1. Cl<sub>6</sub>MgRu (P-31m, No. 162): r2SCAN+rVV10 net moment 0.00 μB/atom
2. LiCoAsO4 (P21/m): r2SCAN+U net moment 0.00 μB/atom
3. Ca<sub>2</sub>Ga<sub>3</sub>Ni<sub>4</sub>Si (P-4m2, No. 115): r2SCAN net moment 0.04 μB/atom
4. Cu<sub>2</sub>F<sub>9</sub>HgRb<sub>3</sub> (C2, No. 5): r2SCAN+U net moment 0.00 μB/atom
5. RbCoUN3 (P21/m): r2SCAN net moment 0.00 μB/atom
6. FeO<sub>3</sub>S (Pnma, No. 62): r2SCAN+U net moment 0.00 μB/atom
7. C<sub>3</sub>Cr<sub>2</sub>Ga<sub>3</sub>Sc<sub>4</sub> (C2/c, No. 15): r2SCAN net moment 0.00 μB/atom
8. Fe2Co7Ni (C2/m): r2SCAN net moment 1.91 μB/atom
9. AgBeCl<sub>4</sub> (I-4, No. 82): r2SCAN+rVV10 net moment 0.00 μB/atom
10. Ga<sub>2</sub>RhV (P4/mmm, No. 123): r2SCAN net moment 0.00 μB/atom
11. Al<sub>2</sub>GeLa<sub>2</sub> (Cmcm, No. 63): r2SCAN net moment 0.11 μB/atom
12. Co2NiGa3 (P4/mmm): r2SCAN net moment 0.00 μB/atom
13. BaCoO<sub>5</sub>Pa (C2/c, No. 15): r2SCAN+U net moment 0.00 μB/atom
14. Cl<sub>6</sub>HRu (C2/m, No. 12): r2SCAN+rVV10 net moment 0.00 μB/atom
15. Co5RuTe12 (C2/m): r2SCAN+rVV10 net moment 0.00 μB/atom
16. F<sub>6</sub>FeMg<sub>2</sub> (P4<sub>2</sub>/mnm, No. 136): r2SCAN+U net moment 0.44 μB/atom